DFT results

* As2O3 [P2_1]: r2SCAN+D4 volumetric mass density 3.80 g/cm3, decomposition energy (negative if stable) 27 meV per atom [experiment: As2O3 (arsenolite, Fd-3m): density = 3.87 g/cm³ (298 K, X-ray density)]
* LiBaInAs2 (lithium barium indium arsenide) [I-4m2]: r²SCAN magnetization M 0.00 μB/atom
* Be2CrF6 (beryllium chromium fluoride) [P-1]: r²SCAN volume per atom 13.2 Å³/atom
* LiLuO2 [C2/c]: HSE06 calculated direct band gap 5.90 eV, volumetric mass density 7.42 g/cm3
* MoF3 [Fd-3m]: r2SCAN+U spin polarisation of the current along its most favourable direction 0.0 %, maximum altermagnetic spin splitting 0.00 eV, average altermagnetic spin splitting 0.000 eV, altermagnetic (AM) stabilisation energy ΔE = min(E_non-AM) − min(E_AM) 0.0 meV per magnetic atom
* Tl2Bi5O12 (thallium bismuth oxide) [P-1]: r²SCAN maximum local magnetic moment 0.15 Bohr magnetons, saturation magnetization 0.04 T, Fermi-level spin polarization magnitude 1 %, min(E_non-FM) − E_FM 4 meV per magnetic atom
* Ti5Sn2Se12 (titanium tin selenide) [C2/m]: r2SCAN+rVV10 volumetric mass density 5.02 g/cm3, decomposition energy (negative if stable) 39 meV per atom, cohesive energy 4.46 eV/atom
* Cs3Sb7 [P63mc]: r²SCAN volume per atom 68.1 Å³/atom
* NaCuNiF6 (sodium copper nickel fluoride) [R-3]: r2SCAN+rVV10 heat of formation -2.22 eV/atom
* FeInO3 (iron indium oxide) [R3m]: r²SCAN magnetic polarization (J = μ_0M) from r2SCAN 0.00 T
* PbLuO2F [Pnma]: r2SCAN+rVV10 heat of formation -2.90 eV/atom
* BaLa2U2O10 [R-3m]: r²SCAN bulk elastic modulus 151 GPa
* Mn2IrPd intermetallic [P4/mmm]: GGA-PBE volumetric mass density 11.81 g/cm3, decomposition energy (negative if stable) 135 meV per atom, cohesive energy 4.89 eV/atom, electronic density of states at the Fermi level N(E_F) 0.63 per eV per atom
* EuIrSi3 (europium iridium silicide) [I4mm]: r²SCAN volumetric mass density 8.08 g/cm3, decomposition energy (negative if stable) -49 meV per atom, cohesive energy 5.43 eV/atom, electronic density of states at the Fermi level N(E_F) 0.50 per eV per atom
* NbSiBr7Cl [C2/m]: r2SCAN with spin-orbit coupling energy gap from the r2SCAN meta-GGA with spin-orbit interaction 1.23 eV
* RuO(PO4) [C2/c]: GGA-PBE heat of formation -1.49 eV/atom